First-principles data

r2SCAN+rVV10 predicts that Sn3 cluster adsorbed on monolayer WSe2 (unreacted adsorbed state) (remark: this method missed its lab check) has an energy of the heaped or upright form less the flat-lying form of 0.19 eV.
transition-state theory on HSE06-D3(BJ)//r2SCAN+rVV10 predicts that the reaction Si2H6(g) → Si2H5* + H* (dissociative adsorption) at neighbouring atoms of two dimers in one row (bare Si and bare Si) on bare silicon (001) wafer surface, 2×1 reconstructed (surface supercell of 2.36 nm²) (remark: r2SCAN+rVV10 missed its lab check on barriers) has a log10 r (r in s⁻¹ per free site), from the gas phase at 1 Torr and 600 °C of 4.3, a log10 r (r in s⁻¹ per free site), from the gas phase at 1 Torr and 800 °C of 3.7, a log10 r (r in s⁻¹ per free site), from the gas phase at 1 Torr and 1000 °C of 3.4, a log10[k(400 °C)/s⁻¹], starting from the adsorbed state of 10.1, a log10[k(600 °C)/s⁻¹], starting from the adsorbed state of 10.4 and a log10[k(800 °C)/s⁻¹], starting from the adsorbed state of 10.6.
rev-vdW-DF2//r2SCAN+rVV10 gives the removal of one surface atom as AlF(g) on aluminum (100) surface, bare before adsorption, with 25.1 × 10¹⁴ F atoms/cm² adsorbed (cell area 1.27 nm²) (remark: not checked against measurements; a rebuilt layer, which a real surface needn't reach; an upper bound) a lowest removal energy found among the sites, with any ligands supplied by the surface of 3.82 eV.
optB88-vdW//rev-vdW-DF2 gives CH2OH* dissociation to HCHO* + H* at the (321) surface of molybdenum (remark: the same calculation in rev-vdW-DF2 missed its lab check) an activation energy from the adsorbed reactant of 0.61 eV.